Calculated properties

| formula | case | method | remark | Gibbs adsorption energy within the harmonic approximation at 200 °C and 10 Pa [eV] | Gibbs adsorption energy within the harmonic approximation at 300 °C and 10 Pa [eV] | Gibbs adsorption energy within the harmonic approximation at 400 °C and 10 Pa [eV] |
|---|---|---|---|---|---|---|
| CH3C(CH2)CH3 on the Al/Ru-terminated (110) surface of RuAl | - | r2SCAN+rVV10//rev-vdW-DF2 | the same calculation in rev-vdW-DF2 missed its lab check on binding energies; the slab's lower magnetic state isn't used | -0.16 | 0.11 | 0.37 |
| CH3CH(CH3)NH2 adsorbed on the (10-11) facet of Ni2Al3 with Al as the terminating layer | - | rev-vdW-DF2 | this method missed its lab check on binding energies | -0.06 | 0.20 | 0.45 |
| PH3 adsorbed on Si-terminated hexagonal MoSi2(10-11) | - | r2SCAN+rVV10//rev-vdW-DF2 | the same calculation in rev-vdW-DF2 missed its lab check on binding energies | 0.12 | 0.37 | 0.61 |
| Ir(acac)(CO)2(ads) on Ir(100) | acac: acetylacetonate | RPBE//rev-vdW-DF2 | the same calculation in rev-vdW-DF2 missed its lab check on binding energies | 0.42 | 0.73 | 1.04 |
| Al(C2H5)2(CH3O) on the Al-terminated (110) surface of D0₂₃ ZrAl3 | - | r2SCAN+rVV10//rev-vdW-DF2 | the same calculation in rev-vdW-DF2 missed its lab check on binding energies; some starts fell apart, so it may be short-lived | -0.80 | -0.50 | -0.21 |